Computed values

Crystal & Symmetry & Method & Remark & Result \\
\hline
orthorhombic IrNi & Cmmm, no. 65 & LDA & doubtful: it includes the strain energy of another functional's geometry & formation enthalpy 0.27 eV atom⁻¹ \\
orthorhombic MgTiGeO$_5$ & Amm2, no. 38 & HSEsol & - & calculated E$_g$ 4.38 eV \\